DFT results

compound	system	functional	remark	result
freestanding (001)-oriented Hf<sub>0.5</sub>Zr<sub>0.5</sub>O<sub>2</sub> thin film 6 cation layers thick, cut from the ferroelectric orthorhombic Pca2_1 phase	polar axis c, Hf and Zr in alternate planes, 1×2 cell, with 2 × (OH⁻ added on the positive face and H⁺ added on the negative face), doped with 1 Si for Hf per 53 Å² cell, dopants in the middle layers	one-shot HSE06 on r2SCAN+rVV10 orbitals and geometries	not checked against measurements; the doped film is only metastable	Si solution energy E<sub>sol</sub> (α-cristobalite as source, monoclinic HfO<sub>2</sub> as by-product) 1.469 eV per Si
slab model of the tetragonal HfO<sub>2</sub> (101) surface (P42/nmc, free-standing, 6 cation layers)	indexed on a 3.6 × 3.6 × 5.2 Å cell, 1×2 cell, bare, doped with 1 Si for Hf per 89 Å² cell, dopants in the middle layers	PBEsol on r2SCAN+rVV10 geometries	not checked against measurements	Si solution energy E<sub>sol</sub> (α-cristobalite as source, monoclinic HfO<sub>2</sub> as by-product) 0.729 eV per Si; unsigned change in vacuum-level step relative to the undoped film 0.00 eV